DFT results

Q: What does MACE-MPA-0 (machine-learned potential) give for ZrPdSn (space group F-43m) (-1.5% biaxial strain in the (111) plane)?
A: The energy relative to the unstrained cell is 6.207 meV/atom and the mean in-plane stress, positive in tension is -3.094 GPa.

Q: What does PET-MAD-S 1.6 (machine-learned potential) give for NbO4Zr (space group #115) ((001)-plane biaxial strain: +1.5%)?
A: The energy relative to the unstrained cell is 8.664 meV/atom and the mean in-plane stress, positive in tension is 8.453 GPa.